Simulation summary

Q: What does HSE06 ΔSCF on r²SCAN+rVV10 geometries give for a C atom (bonded to H, 2 C and Ru; one of 4 alike) of intact adsorbed Ru(EtCp)2 on clean (001) face of HfO2 in the monoclinic phase (areal coverage of 0.95 per square nanometer) (remark: its lab check passed, but had no case like this; the surface is metastable, as it has a lower form; partly dissociated, with a bond stretched by over 18%; a bond of the surface opens)?
A: The C 1s core-level binding energy (CLBE, from the surface's pre-adsorption vacuum level, aligned to one measured peak) is 290.43 eV.

Task: estimate the HSE06 ΔSCF on r²SCAN+rVV10 geometries result for a C atom (in C11H20O2; bonded to H and 2 C) of reacted 2,2,6,6-tetramethyl-3,5-heptanedione (enol) (turned into C12H23O2 (with CH3 from the slab, on Si)) on TMS-silylated amorphous SiO2 with 2.1 O-SiMe3 and 2.1 OH per nm² (areal coverage of 0.69 per square nanometer) (remark: its lab check passed, but had no case like this; one small patch, and a learned potential made the glass; the surface is metastable, as it has a lower form; other products may be lower).
Answer: C 1s core-level binding energy (CLBE, from the surface's pre-adsorption vacuum level, aligned to one measured peak) 288.46 eV